Calculated properties

compound	system	theory	remark	result
thermal ALD of Mo on Mo(111) from Mo(N(CH3)2)4, then SiH4	doses: 10 Pa for 2 s then 100 Pa for 10 s, with 5 s purges	a mean-field microkinetic model on r2SCAN+rVV10//rev-vdW-DF2 (worse than guessing on published processes)	this model missed its lab check; the model has no sink for the precursor's carbon, so any that stays limits growth; saturation is unsure, as dense layers rebuild the surface; no growth of Mo, with solid SiC favoured; that may be false, as this functional puts deposition too far uphill	net Mo growth per cycle (100 °C) 0.00 atoms/nm²; net Mo growth per cycle (200 °C) 0.00 atoms/nm²; net Mo growth per cycle (300 °C) 0.00 atoms/nm²; net Mo growth per cycle (400 °C) 0.00 atoms/nm²
thermal ALD of MoSi2 on Si-terminated tetragonal MoSi2(112) from MoH2Cp2, then SiH2I2	doses: 10 Pa for 2 s then 100 Pa for 10 s, with 5 s purges	a mean-field microkinetic model on optB88-vdW//rev-vdW-DF2 (worse than guessing on published processes)	this model missed its lab check; growth from the precursor alone may be false; the model has no sink for the precursor's carbon, so any that stays limits growth; some by-products' volatility is assumed; saturation is unsure, as dense layers rebuild the surface; no growth of MoSi2; that may be false, as this functional puts deposition too far uphill	net Mo growth per cycle (100 °C) 0.00 atoms/nm²; net Si growth per cycle (100 °C) 0.00 atoms/nm²
thermal atomic layer deposition of Mo5Si3 from Mo(C6H6)2 followed by Si3H8 on the Si-terminated Mo5Si3(110) surface	doses: 10 Pa for 2 s then 100 Pa for 10 s, with 5 s purges	a mean-field microkinetic model on r2SCAN+rVV10//rev-vdW-DF2 (worse than guessing on published processes)	this model missed its lab check; the model has no sink for the precursor's carbon, so any that stays limits growth; no growth of Mo5Si3; that may be false, as this functional puts deposition too far uphill; the lack of growth may be false, as a ligand can't leave in the model	net Mo growth per cycle (100 °C) 0.00 atoms/nm²; net Si growth per cycle (100 °C) 0.00 atoms/nm²
thermal MoOCl4/NH3/H2 ALD of Mo2N on β-Mo2N(001) with Mo/N termination	doses: 10 Pa for 2 s then 100 Pa for 10 s then 100 Pa for 10 s, with 5 s purges	a mean-field microkinetic model on RPBE//rev-vdW-DF2 (worse than guessing on published processes)	this model missed its lab check; the model lacks some of a nitride's states, so a lack of growth may be false; saturation is unsure, as dense layers rebuild the surface; no growth of Mo2N, with solid MoCl2 favoured; that may be false, as this functional puts deposition too far uphill	net Mo growth per cycle (100 °C) 0.00 atoms/nm²; net N growth per cycle (100 °C) 0.00 atoms/nm²